DFT results

Q: What does WC give for TiAl3-type Pd3In in I4/mmm (at 7.5 GPa)?
A: The density of states within about 0.2 eV of the Fermi energy is 0.423 states/eV per atom and the Fermi velocity averaged over the Fermi surface is 6.211 10⁵ m/s.

Task: estimate the HSE06 result for Sn2Ge3S2Te3 in Cm (uniaxial strain ∥ [100]: -0.5%) (remark: without LO-TO splitting).
Answer: maximum zone-center phonon frequency (no LO-TO splitting) 254 1/cm

Q: What does HSE06 give for RbCdIrI3BrCl2 in P1?
A: The mass per unit volume is 4.626 g/cm^3, the mean nearest-neighbour distance is 2.616 Å, the cell parameter a is 6.926 Å, the b is 7.062 Å, the lattice constant c is 7.738 Å and the mean separation ⟨d⟩ between bromine and its 2 closest neighbors is 2.674 Å.

Q: What does r2SCAN give for CsAgC2 in P4_2/mmc?
A: The frequency of the lowest Γ-point optical mode (negative values denote imaginary frequencies) is 29.13 1/cm, the mean clamped-ion dielectric constant is 3.117, the long-wavelength refractive index n∞ averaged over polarisation directions is 1.766 and the Δn (ne − no) is -0.195.

Q: What does TM give for Sc4AsS4 in I4/m?
A: The density of states within about 0.2 eV of the Fermi energy is 0.270 states/eV per atom.

Task: estimate the HSE06 result for TiSn2 in Fddd.
Answer: density of states within about 0.2 eV of the Fermi energy 0.313 states/eV per atom

Q: What does MS0 give for Nb3IrPd2 in P4/mmm?
A: The density of states within about 0.2 eV of the Fermi energy is 0.702 states/eV per atom.

Q: What does PET-MAD-S 1.6 (machine-learned potential) give for Hf2Ti4CN5 in P3m1?
A: The G_Hill is 157.4 GPa, the Hill Young's modulus EH is 388.3 GPa, the single-crystal elastic constant C11 is 441.0 GPa, the single-crystal elastic constant C12 is 133.7 GPa, the single-crystal elastic constant C13 is 156.3 GPa and the single-crystal elastic constant C33 is 410.1 GPa.

Q: What does r2SCAN give for Lu4Ir2AgAuC2 in I4/mmm ([100], [001] shear strain component = +1.12%)?
A: The mean nearest-neighbour distance is 2.353 Å, the shortest center-to-vertex distance in the Ag coordination polyhedron is 3.080 Å and the longest Ag–neighbour distance in the first coordination sphere is 3.428 Å.

Task: estimate the OFR2 result for Ti3TaMoAl in I4/mmm.
Answer: V/N 16.3 Å³/atom

Q: What does r2SCAN give for ZnCdSn3O8 in Cm (remark: doubtful)?
A: The reciprocal of the direction-averaged inverse hole effective mass is 2.261 m0.

Q: What does GAM give for Zr2ZnAl3 in R-3m?
A: The V/N is 17.2 Å³/atom.